* F/a-SiO2 at 4.1 F atoms nm⁻², surface Si atom (bonded to 3 O, and to O of the adsorbate; 3.3 Å below the adsorbate-free surface's top heavy atom) beside adsorbed atomic O, adsorbed at a surface density of 0.69 × 10¹⁴ per cm²: r2SCAN+rVV10 (remark: one small patch, and a learned potential made the glass; the surface is metastable, as it has a lower form; a bond of the surface opens) shortest Si-O bond distance 1.60 Å, largest bond length d(Si–O) 1.62 Å, silicon–oxygen bond distance to the adsorbate 1.66 Å
* bare TiN(100) surface, Si atom (bonded to 3 O and C, and to N of the surface) of intact adsorbed Si(nPr)(OMe)3, adsorbed at a surface density of 0.56 × 10¹⁴ per cm²: r2SCAN+rVV10 shortest Si-O bond distance 1.71 Å, largest bond length d(Si–O) 1.83 Å, r(Si-C) 1.90 Å, r(Si_ads–N_surf) 1.78 Å, vertical distance above the highest heavy atom of the adsorbate-free surface 2.0 Å